Computed values

| Compound | Symmetry | Case | Functional | Remark | Result |
|---|---|---|---|---|---|
| monoclinic TiNb3Hf2C6 | C2/m, No. 12 | - | N12 | doubtful: it includes the strain energy of another functional's geometry | E_form -0.8 eV atom⁻¹ |
| AlRhCl6 | - | substitutional Pt on the Rh site (Pt_Rh) in a sheet, 1 in every 4 substituted | HSE06 | - | E_vac − E_VBM 7.0 eV |